First-principles data

## tetragonal InAg5Mg4 in #123
r²SCAN results
incompressibility: 71 GPa

## orthorhombic Sn2SrO3 in #62
r²SCAN+rVV10 results
incompressibility: 28 GPa

## orthorhombic PdYGe2 in #71
r²SCAN results
incompressibility: 109 GPa

## beta-SrSi2 in I41/amd
r²SCAN results
incompressibility: 58 GPa
measured: SrSi2 (SrSi2 type, P4332): bulk modulus = 50.3 GPa

## rhombohedral Sn3Sr14As12 in #146
r²SCAN+rVV10 results
incompressibility: 43 GPa

## rhombohedral Al3FeHf2 in #166
r²SCAN results
incompressibility: 132 GPa

## orthorhombic Mn2Mg3O7 in #36
r²SCAN+U results
incompressibility: 188 GPa

## ScNiH4 in Cmc21
r²SCAN results
incompressibility: 117 GPa

## Mg2Pd4AlSn in R-3m
r²SCAN results
incompressibility: 130 GPa

## rhombohedral Mn20W3C6 in #166
r²SCAN results
incompressibility: 144 GPa

## monoclinic Ti4Pb2O9F2 in #12
r²SCAN+U results
incompressibility: 130 GPa

## monoclinic MoNb4Se2S2 in #12
r²SCAN results
incompressibility: 133 GPa